{"formula": "Fe4Al3", "sg": "I4/mmm, no. 139", "xc": "OFR2", "net magnetic moment μ [Bohr magnetons per atom]": 1.24}
{"formula": "NaBa2RuO6", "sg": "Fm-3m, no. 225", "case": "(110) slab, 8.7 Å film", "xc": "HSE06", "net magnetic moment μ [Bohr magnetons per atom]": 0.10}